| formula | symmetry | system | theory | remark | result |
|---|---|---|---|---|---|
| SnAsSe3 | P63mc | sheet, 2 layers | HSE06+D3(BJ) | - | work function 5.18 eV |
| (110)-oriented Ti5NiGa4 surface | P4/mmm | 3.9 Å film | r²SCAN+rVV10 | doubtful: it includes the strain energy of another functional's geometry | surface energy 1.73 J/m2 |
| (110)-oriented V2MoMn surface | Fm-3m | 10.4 Å film | HSE | - | work function 4.68 eV |
| Bi2STeI2 | Pm | nanosheet, 3 layers | HSE06+D3 | - | calculated smallest direct gap 1.557 eV |
| TaW2S4Se2 | Cm | neutral S vacancy (site 2 of 4), 27-atom cell, from the pure elements | rVV10 | - | formation energy 3.23 eV |
| LiFePb2O6 | C2/c | - | r²SCAN | not the ground state | largest spin moment on one atom 3.995 μB |
| (110)-oriented RuCoCuAl surface | F-43m | 4.1 Å film | GGA-PBEsol | - | surface energy 2.07 J/m2 |
| (110)-oriented CrFeCoGa surface | F-43m | 4.0 Å film | GGA-PBEsol | - | density of states within about 0.2 eV of the Fermi level 1.207 states/eV per atom; spin polarisation near the Fermi level -1.86 %; largest spin moment on one atom 0.589 μB |